* KAgO2 in Pmmm, under biaxial strain of -1% in the (001) plane: TASK electron effective mass 1.03 m_e